When the W-N pair (W on Cu's site and interstitial N) in Cu (Fm-3m) (108-site supercell) is calculated with PBEsol on rescaled r2SCAN geometries (remark: not checked against measurements), the binding energy of the lowest-energy configuration found (positive = attractive) is 1.316 eV.
We ran ωB97M-V without VV10//ωB97X-D3(BJ) on gaseous GeCp(OH) (name: (cyclopentadienyl)(hydroxo)germanium) and found that its dipole moment μ is 1.22 D.
We ran detailed balance with unit sticking on rev-vdW-DF2 on (CH3)2NNH2 adsorbed on Ru(0001) (remark: this method missed its lab check on binding energies) and found that its log10(k_d/s⁻¹) for desorption at 200 °C is -0.5, its log10(k_d/s⁻¹) for desorption at 300 °C is 2.6 and its log10(k_d/s⁻¹) for desorption at 400 °C is 4.8.
When an O atom (bonded to 1 In, 1 Ga and 2 Zn; 2.42 Å from the defect) at an O vacancy (charge +2; the missing O was bonded to 2 In and 2 Zn; nearest metals Zn at 2.3 Å, In at 2.4 Å, Zn at 2.5 Å, In at 2.6 Å and Zn at 3.0 Å) in amorphous In-Ga-Zn oxide (In:Ga:Zn = 5:1:6) is calculated with r2SCAN meta-GGA (remark: not checked against measurements; a learned potential made the glass; without the cell's charged background, about 0.2 eV higher per unit of positive charge; with the core hole its sign may differ), the initial-state O 1s core-level shift (CLS) from the mean O binding energy in the defect-free film is 0.43 eV and the O 1s BE shift (initial state only, same atom, defective minus pristine) is 0.43 eV.
When the gas-phase reaction GeMe3(dmae) → GeMe3 + dmae (dmae: 2-dimethylaminoethoxo) is calculated with a collision-limit estimate on ωB97M(2)//PBE0-D3(BJ) (remark: not checked against measurements), the upper bound on log10(k∞/s⁻¹) at 200 °C is -23.7, the upper bound on log10(k∞/s⁻¹) at 300 °C is -16.0 and the upper bound on log10(k∞/s⁻¹) at 400 °C is -10.6.
When NH3 adsorbed on amorphous SiO2 with 4.1 Si-CH3 per nm² (coverage 0.69 per nm², intact) is calculated with CCSD(T)-corrected RPA+rSE//r2SCAN+rVV10 (remark: not checked against measurements; one small patch, and a learned potential made the glass), the binding energy to the surface (negative if bound) is -0.33 eV.
We ran PBEsol ΔSCF on r2SCAN+rVV10 geometries on a surface Al atom (bonded to 6 Ni and 4 Al, and to Cl of the adsorbate; 0.1 Å above the adsorbate-free surface's top heavy atom; one of 4 alike) beside intact adsorbed TaCl5 on bare, unpassivated (110) NiAl (adsorption density 1.08 nm⁻²) (remark: its lab check passed, but had no case like this; its calibration, in a metal, may not carry over) and found that its aluminum 2p3/2 electron binding energy below the Fermi level after calibration against a single experimental peak is 72.87 eV.
We ran HSE06 on r2SCAN geometries on an O atom (bonded to 3 Ga at 1.85 to 1.95 Å) in amorphous InGaO_x (In/Ga = 1/5) (defect-free, melt-quenched sample 2) (remark: such values missed their lab check; a learned potential made the glass) and found that its ¹⁷O quadrupole coupling constant (C_Q) is 5.86 MHz.
When the gas-phase dissociation PH(tBu)⁻ → PH + tBu⁻ is calculated with ωB97M-V//ωB97X-D3(BJ) (remark: not checked against measurements), the D(0 K) is 3.85 eV.
We ran scalar-relativistic Hartree-Fock on the isolated neutral Nb–Tc diatomic system (lowest state found, impact parameter b = 0, vs. E_cm) (remark: not checked against measurements) and found that its distance of closest approach at 3000 eV is 0.4759 Å.
When the reaction SnCl4(g) → SnCl3* + Cl* (dissociative adsorption) at two top atoms that surface each other across a trough (bare Si and bare Si) on otherwise H-covered Si(110) (1.25 nm² cell) is calculated with r2SCAN+rVV10 (remark: this method missed its lab check on barriers; no saddle was found), the E_act, measured from the start of the reaction coordinate is 0.00 eV.
We ran r2SCAN+rVV10 on the (100) surface of brookite (Pbca) TiO2 (long axis a, bare, lowest termination found) (remark: not checked against measurements) and found that its surface energy is 1.37 J/m².
When the reaction Cl* + H* → HCl(g) (recombinative desorption) at two neighbouring atoms of a step's edge (Ge-Cl and Ge-H) on Si(001)-(2×1) with SB steps lacking rebonded edge atoms and H passivation away from the reaction site (A = 4.73 nm² per surface cell) is calculated with rev-vdW-DF2//r2SCAN+rVV10 (remark: r2SCAN+rVV10 missed its lab check on barriers; a spin crossing wasn't calculated; a state with two lone dangling bonds may have a lower, spin-polarized form; its electronic state is in doubt; the saddle may be that of another motion), the overall reaction barrier, maximum energy rise from any state to a subsequent state, including product desorption is 2.31 eV.
When an O atom (bonded to 1 In, 2 Ga and 1 Zn; 2.80 Å from the defect) at interstitial H (charge +1; as a hydroxyl; nearest metals Ga at 2.3 Å, Ga at 2.5 Å, Ga at 2.6 Å, In at 2.7 Å and In at 3.5 Å) in amorphous In-Ga-Zn oxide (In:Ga:Zn = 2:2:1) is calculated with HSE06 on r2SCAN geometries (remark: such values missed their lab check; a learned potential made the glass; includes a lasting rearrangement of the glass), the ¹⁷O quadrupole coupling constant (C_Q) is -3.36 MHz.
We ran HSE06 hybrid DFT on As replacing O in t-HfO2 (μ_i = μ_i(pure element) for every species) (remark: not checked against measurements) and found that its charge-state +5 formation energy (E_F at the VB maximum) is -7.96 eV, its charge-state +1 formation energy (E_F at the VB maximum) is 5.79 eV and its charge-state -1 formation energy (E_F at the VB maximum) is 13.03 eV.
We ran r2SCAN ΔSCF on r2SCAN+rVV10 geometries on a surface O atom (bonded to H and Ga, and to Ga of the adsorbate; donating an H bond to O; 0.2 Å below the adsorbate-free surface's top heavy atom) beside intact adsorbed GaCl3 on amorphous InGaZnO4 with a surface OH density of 6.9 nm⁻² (adsorption density 0.86 nm⁻²) (remark: its lab check passed, but had no case like this; one small patch, and a learned potential made the glass; the surface is metastable, as it has a lower form; at best metastable, as a reacted form is lower) and found that its binding energy E_b of the oxygen 1s level with respect to the vacuum level of the surface without adsorbates (calibrated to one measured line) is 537.62 eV, its oxygen 1s core-electron binding energy shift (ΔCEBE) from the same level in the substrate is 3.07 eV, its O 1s BE shift from the substrate line (initial-state part only) is 1.86 eV and its final-state term of ΔE_B(O 1s) relative to the substrate peak is 1.21 eV.